{"compound": "Mg3BeC8", "space_group": "Immm", "method": "DFT-LDA", "remark": "doubtful: it includes the strain energy of another functional's geometry", "energy relative to the composition-weighted average of MgC2 and BeC2 in their P42/mnm forms [meV/atom]": 57.66}
{"compound": "MgBe3C8", "space_group": "#71", "method": "DFT-LDA", "remark": "doubtful: it includes the strain energy of another functional's geometry", "energy relative to the composition-weighted average of MgC2 and BeC2 in their P42/mnm forms [meV/atom]": 56.56}